Q: What does PBE+D3(BJ) give for substitutional vanadium on the Ti site in trigonal TiSnS4 in P-3m1, no. 164 (on 1 of 4 sublattice sites) (remark: doubtful)?
A: The net spin moment of the cell is 1.003 μB.